## BiSb3S3Te3 (P1), neutral Li at an interstitial site (Li_{i}), 30-atom host supercell, chemical potentials taken from the elemental phases
DFT (LDA) results
remark: doubtful: it includes the strain energy of another functional's geometry
defect formation energy: -1.00 eV

## Ti3AlN4 (P-43m), neutral Ti-on-Al antisite (TiAl), 32-atom host supercell, chemical potentials taken from the elemental phases
PET-OMAD-S (machine-learned potential) results
defect formation energy: -1.18 eV

## InAlAsSb (P3m1), neutral Sb-on-As antisite (SbAs) (next to 4 In), 36-atom host supercell, chemical potentials taken from the elemental phases
PET-OMat-S (machine-learned potential) results
defect formation energy: 0.38 eV

## Sc2AlN3 (P-3m1), neutral vacant N site (VN) (next to 6 Sc), 24-atom host supercell, chemical potentials taken from the elemental phases
PET-OMat-S (machine-learned potential) results
defect formation energy: 4.09 eV

## Ag11CuSn4 (Fmm2), neutral Ag vacancy (site 4 of 5), 32-atom cell, from the pure elements
DFT (r2SCAN) results
defect formation energy: 0.33 eV

## cubic spinel zinc indate, neutral vacant Zn site (VZn), 28-atom host supercell, chemical potentials taken from the elemental phases
DFT (LDA) results
remark: doubtful: it includes the strain energy of another functional's geometry
defect formation energy: 7.02 eV

## GaAlNAs (P3m1), neutral H at an interstitial site (H_{i}), 36-atom host supercell, chemical potentials taken from the elemental phases
PET-MAD-S 1.6 (machine-learned potential) results
defect formation energy: 0.01 eV

## GeSi3 (R-3m), neutral vacant Ge site (VGe), Ge-rich limit, 32-atom supercell
MS2 results
remark: doubtful: it includes the strain energy of another functional's geometry
defect formation energy: 4.01 eV

## Cd6SSe5 (Cm), neutral Cd vacancy (site 4 of 6), 24-atom cell, from the pure elements
r2SCAN+rVV10 results
remark: doubtful: it includes the strain energy of another functional's geometry
defect formation energy: 3.99 eV

## Ga2TiO5 (C2/c), neutral vacant Ga site (VGa), 32-atom host supercell, chemical potentials taken from the elemental phases
SevenNet-l3i5 (machine-learned potential) results
defect formation energy: 8.02 eV

## ZrPCl (P3m1), neutral vacant Cl site (VCl), (0001) biaxial strain ε = +0.8%, 27-atom cell, relative to the pure elements
DFT (LDA) results
remark: doubtful: it includes the strain energy of another functional's geometry
defect formation energy: 4.12 eV

## W2S2SeTe (P3m1), neutral S interstitial, 24-atom cell, from the pure elements
r2SCAN+D3(BJ) results
remark: doubtful: the cells may differ in a second way, such as a distortion that only some of them made, so their differences needn't come from the stated change
defect formation energy: 1.04 eV

## TiMo6 (P-1), neutral vacant Mo site (VMo) (next to 8 Mo), Ti-rich limit, 28-atom supercell
r2SCAN+D3(BJ)-ATM results
remark: doubtful: it includes the strain energy of another functional's geometry
defect formation energy: 3.69 eV

## Ge3Si3N8 (R3), neutral N vacancy (next to 3 Si), 28-atom cell, from the pure elements
DFT (r2SCAN) results
remark: doubtful: it includes the strain energy of another functional's geometry
defect formation energy: 5.86 eV

## Ti2CuAl (P4/mmm), neutral B at an interstitial site (B_{i}), 32-atom host supercell, chemical potentials taken from the elemental phases
DFT-PBEsol results
defect formation energy: 0.28 eV

## CoNi3Si8 (Pm-3m), neutral Co interstitial, 24-atom cell, from the pure elements
DFT-PBEsol results
defect formation energy: 0.05 eV